Simulation summary

## rhodium copper silicide Rh₂CuSi (space group No. 225), Pd_{Rh} center, 1 of 16 replaced
r2SCAN+SOC results
DOS within ~0.4 eV of EF: 0.368 states/eV per atom

## intermetallic Sr₂Pt₄PdGa₃ (space group No. 115), neutral V_{Sr} center, supercell size: 30 atoms
PBEsol results
DOS within ~0.4 eV of EF: 0.394 states/eV per atom

## VSnS₃Te (space group No. 156), neutral Sᵢ center, supercell size: 24 atoms
MGGAC results
DOS within ~0.4 eV of EF: 0.201 states/eV per atom
spin polarisation near the Fermi level: 29.48 %
total spin magnetic moment of the cell: 7.812 μ_B
largest local spin magnetic moment μ_spin: 2.105 μ_B

## intermetallic Ru₅Ir (space group No. 189)
PBEsol results
bulk modulus B0: 356 GPa

## MgGeP2 (space group I-42d)
PBEsol+SOC results
calculated maximum bandgap in the neighbourhood of the Fermi energy: 1.334 eV
calculated energy gap between occupied and unoccupied states: 1.334 eV
experiment: MgGeP2 (sphalerite, F-43m): band gap = 2.0 eV

## Zr₃AlC₂ MAX phase, Cr_{Al} center, 1 of 6 replaced
MACE-MPA-0 (machine-learned potential) results
substitution energy E_sub: 1.94 eV

## Au3CuIn (space group Pmmn), (100) surface, 8.3 Å film
r2SCAN results
mean nearest-neighbour distance: 2.659 Å
film thickness (nucleus to nucleus): 6.351 Å
minimum interatomic distance: 2.506 Å

## strontium copper gallium nitride SrCuGaN (space group No. 129), (100) surface, d_slab = 7.5 Å
rev-vdW-DF2 results
remark: doubtful: it includes the strain energy of another functional's geometry
surface energy: 1.08 J/m^2